{"compound": "SSc4SiTe2", "space_group": "P2/m, monoclinic", "method": "r2SCAN", "elastic shear modulus [GPa]": 51.6, "E-modulus [GPa]": 127, "Poisson ratio": 0.23, "ρ [g/cm³]": 4.63, "K [GPa]": 77.4, "universal anisotropy index (5G_V/G_R + K_V/K_R − 6)": 0.44}
{"compound": "Ba3OSb", "space_group": "Pm-3m, cubic", "method": "r2SCAN+rVV10", "elastic shear modulus [GPa]": 26.0, "E-modulus [GPa]": 65.7, "Poisson ratio": 0.26, "ρ [g/cm³]": 5.89, "K [GPa]": 46.5, "universal anisotropy index (5G_V/G_R + K_V/K_R − 6)": 0.04}
{"compound": "C8H18Br4Si2", "space_group": "P-1, triclinic", "method": "r2SCAN+rVV10", "elastic shear modulus [GPa]": 4.5, "E-modulus [GPa]": 11.8, "Poisson ratio": 0.30, "ρ [g/cm³]": 2.11, "K [GPa]": 9.7, "universal anisotropy index (5G_V/G_R + K_V/K_R − 6)": 0.61}
{"compound": "NbNiP8", "space_group": "P-31c, trigonal", "method": "r2SCAN", "elastic shear modulus [GPa]": 97.9, "E-modulus [GPa]": 233, "Poisson ratio": 0.19, "ρ [g/cm³]": 4.33, "K [GPa]": 126, "universal anisotropy index (5G_V/G_R + K_V/K_R − 6)": 0.13}
{"compound": "InO4W", "space_group": "Cmmm, orthorhombic", "method": "r2SCAN+U", "elastic shear modulus [GPa]": 91.8, "E-modulus [GPa]": 241, "Poisson ratio": 0.31, "ρ [g/cm³]": 8.29, "K [GPa]": 209, "universal anisotropy index (5G_V/G_R + K_V/K_R − 6)": 1.8}
{"compound": "Al6Cu3Rh", "space_group": "P3m1, trigonal", "method": "r2SCAN", "elastic shear modulus [GPa]": 84.4, "E-modulus [GPa]": 207, "Poisson ratio": 0.23, "ρ [g/cm³]": 5.11, "K [GPa]": 127, "universal anisotropy index (5G_V/G_R + K_V/K_R − 6)": 0.21}
{"compound": "Li4(OH)3Br", "space_group": "P21/m", "method": "r2SCAN", "elastic shear modulus [GPa]": 10.6, "E-modulus [GPa]": 27.4, "Poisson ratio": 0.30, "ρ [g/cm³]": 2.00, "K [GPa]": 21.2, "universal anisotropy index (5G_V/G_R + K_V/K_R − 6)": 0.75, "measured": "Li4(OH)3Br (phase not stated): density 1.85 g/cm³ (solid close to peritectic temperature (289 C))"}
{"compound": "K3LaTe2O9", "space_group": "P63/mmc", "method": "r2SCAN", "elastic shear modulus [GPa]": 28.7, "E-modulus [GPa]": 77.9, "Poisson ratio": 0.36, "ρ [g/cm³]": 4.51, "K [GPa]": 88.4, "universal anisotropy index (5G_V/G_R + K_V/K_R − 6)": 0.59}
{"compound": "BiLa2Ni", "space_group": "Pnma, orthorhombic", "method": "r2SCAN+rVV10", "elastic shear modulus [GPa]": 28.9, "E-modulus [GPa]": 73.4, "Poisson ratio": 0.27, "ρ [g/cm³]": 7.89, "K [GPa]": 52.6, "universal anisotropy index (5G_V/G_R + K_V/K_R − 6)": 0.15}
{"compound": "suolunite (Ca2Si2O5(OH)2·H2O)", "method": "r2SCAN", "elastic shear modulus [GPa]": 44.0, "E-modulus [GPa]": 108, "Poisson ratio": 0.22, "ρ [g/cm³]": 2.72, "K [GPa]": 63.8, "universal anisotropy index (5G_V/G_R + K_V/K_R − 6)": 0.18, "measured": "density 2.683 g/cm³ (suolunite)"}
{"compound": "Pb2B2O5", "space_group": "P1", "method": "r2SCAN", "elastic shear modulus [GPa]": 28.2, "E-modulus [GPa]": 71.3, "Poisson ratio": 0.26, "ρ [g/cm³]": 7.04, "K [GPa]": 47.8, "universal anisotropy index (5G_V/G_R + K_V/K_R − 6)": 2.0}
{"compound": "La2Ru3Si", "space_group": "R-3m", "method": "r2SCAN", "elastic shear modulus [GPa]": 37.2, "E-modulus [GPa]": 103, "Poisson ratio": 0.38, "ρ [g/cm³]": 9.14, "K [GPa]": 139, "universal anisotropy index (5G_V/G_R + K_V/K_R − 6)": 0.53}